Computed values

## Pa₂Si (P6₂22)
r²SCAN results
density: 12.10 g/cm^3
energy above the convex hull of competing phases: 61 meV atom⁻¹
cohesive energy Ec: 6.16 eV per atom
density of states at the Fermi level: 1.48 per eV per atom

## HfTaC₂ (R-3m)
r²SCAN results
density: 13.58 g/cm^3
energy above the convex hull of competing phases: -14 meV atom⁻¹
cohesive energy Ec: 8.32 eV per atom
density of states at the Fermi level: 0.27 per eV per atom
expt.: Ta0.5Hf0.5C (alloy, rock salt, Fm-3m): density 13.6 g/cm³ (X-ray diffraction)

## Al₂Si₈C₉O (Cm)
r²SCAN+rVV10 results
density: 3.19 g/cm^3
energy above the convex hull of competing phases: 66 meV atom⁻¹
cohesive energy Ec: 6.41 eV per atom

## Hf₆NiAlSb (P-62c)
r²SCAN results
density: 11.82 g/cm^3
energy above the convex hull of competing phases: 6 meV atom⁻¹
cohesive energy Ec: 5.89 eV per atom
density of states at the Fermi level: 0.56 per eV per atom

## ZrNb₂AlC₂ (R-3m)
r²SCAN results
density: 6.42 g/cm^3
energy above the convex hull of competing phases: 21 meV atom⁻¹
cohesive energy Ec: 6.95 eV per atom
density of states at the Fermi level: 0.35 per eV per atom

## Ta4CN (C2/m)
r²SCAN+rVV10 results
density: 15.39 g/cm^3
energy above the convex hull of competing phases: 47 meV atom⁻¹
cohesive energy Ec: 8.51 eV per atom
density of states at the Fermi level: 0.38 per eV per atom

## Pt₃In₂Sn (P6/mmm)
r²SCAN results
density: 12.53 g/cm^3
energy above the convex hull of competing phases: 149 meV atom⁻¹
cohesive energy Ec: 4.67 eV per atom
density of states at the Fermi level: 0.44 per eV per atom

## MnFe₅RhPt (P4mm)
r²SCAN results
density: 10.12 g/cm^3
energy above the convex hull of competing phases: 53 meV atom⁻¹
cohesive energy Ec: 4.93 eV per atom
density of states at the Fermi level: 0.39 per eV per atom

## Zr₃P (Pnma)
GGA-PBEsol results
density: 6.58 g/cm^3
energy above the convex hull of competing phases: 26 meV atom⁻¹
density of states at the Fermi level: 0.90 per eV per atom

## MgV₃O₄ (I4/mmm)
r²SCAN results
density: 5.12 g/cm^3
energy above the convex hull of competing phases: 50 meV atom⁻¹
cohesive energy Ec: 5.78 eV per atom

## LaY₂BiTa₂O₁₂ (P2/c)
GGA-PBEsol results
density: 7.72 g/cm^3
energy above the convex hull of competing phases: 27 meV atom⁻¹

## LiPt₂AlO₆ (R3)
r²SCAN results
density: 8.61 g/cm^3
cohesive energy Ec: 4.84 eV per atom

## Cd₄OS₃ (I-42m)
r²SCAN+rVV10 results
density: 5.20 g/cm^3
energy above the convex hull of competing phases: 58 meV atom⁻¹
cohesive energy Ec: 3.03 eV per atom

## TiV2C (P4/nmm)
r²SCAN results
density: 5.49 g/cm^3
energy above the convex hull of competing phases: 29 meV atom⁻¹
cohesive energy Ec: 5.90 eV per atom
density of states at the Fermi level: 0.67 per eV per atom

## Hf₆CoGe₂ (P-62m)
r²SCAN results
density: 12.50 g/cm^3
energy above the convex hull of competing phases: 51 meV atom⁻¹
cohesive energy Ec: 6.15 eV per atom
density of states at the Fermi level: 0.87 per eV per atom

## HfNF (C2221)
r²SCAN results
density: 8.96 g/cm^3
energy above the convex hull of competing phases: -54 meV atom⁻¹
cohesive energy Ec: 6.89 eV per atom